Computed values

Crystal & Space group & System & Method & Result \\
\hline
Ni3N & P6322 & -1% uniaxial strain along [11-20] & PET-MAD-S 1.6 (machine-learned potential) & energy relative to the unstrained cell 0.571 meV/atom; uniaxial stress, positive in tension -1.901 GPa \\
Ru₄AgPt₃Al₈ & I4/mmm & - & WC & density of states within about 0.4 eV of the Fermi level 0.313 states/eV per atom \\
TaIr5 & C2/m & on the lattice of TaPt5 & r²SCAN+rVV10 & density of states within about 0.2 eV of the Fermi level 0.862 states/eV per atom \\
MgCdZnS₃ & P6₃mc & - & HSE12 & calculated band gap 3.23 eV \\
In₃AlSn₄ & Cmmm & - & GGA-PBEsol & lattice constant a 4.164 Å; lattice constant b 4.775 Å; lattice constant c 20.18 Å; density 7.005 g/cm³; mean distance to the nearest neighbour 3.114 Å \\
zinc-blende BeSe & F-43m & - & WC & mean electron effective mass 0.34 m_e \\
reidite (ZrSiO₄) & - & pressurized to 4 GPa & GGA-PBEsol & median energy of the optical transitions 9.261 eV \\
ScZr₄TiPb₄ & P4/m & - & HSE & density of states within about 0.2 eV of the Fermi level 0.653 states/eV per atom; shear modulus (Hill average) 52.83 GPa; Young's modulus (Hill average) 134.9 GPa; elastic constant C11 162.0 GPa; elastic constant C12 73.83 GPa; elastic constant C13 71.44 GPa \\
COS & R3m & pressurized to 3 GPa & rev-vdW-DF2 & mean electron effective mass 1.34 m_e \\
Mg₄Rh₂NiAu & R-3m & - & r²SCAN & calculated band gap 0.00 eV \\
Fe₇InCN & P4₂/mmc & - & MACE-MPA-0 (machine-learned potential) & bulk modulus 193 GPa \\
FePdCu₂ & I-4m2 & - & GGA-PBEsol & net magnetic moment 0.82 μB/atom \\